* Si, vanadium interstitial defect paired with substitutional Au, charge -1, spin 3/2, about C3v symmetry, nucleus: V with 9 Si at 2.49 to 2.72 Å and 1 Au at 2.61 Å, part of the defect and with the most spin: DD-PBE0 on HSE06 geometries (remark: transition-metal guests' couplings missed their lab check; sensitive to the k-mesh; rough, as it's sensitive to the k-mesh; the orbital term is left out, and may be large) ⁵¹V isotropic HFCC -3.31 MHz, ⁵¹V anisotropic hyperfine coupling constant b (A_∥ = A_iso + 2b) -7.38 MHz
* monoclinic ZrO2, vanadium incorporated on the Zr sublattice, charge +2, spin 1/2, about C1 symmetry, nucleus: V with 6 O at 1.71 to 2.35 Å, part of the defect, 2.86 Å from the atom with the most spin: r2SCAN on HSE06 geometries (remark: transition-metal guests' couplings missed their lab check; a lower, rearranged state exists) ⁵¹V isotropic HFCC -3.43 MHz, ⁵¹V anisotropic hyperfine coupling constant b (A_∥ = A_iso + 2b) 1.02 MHz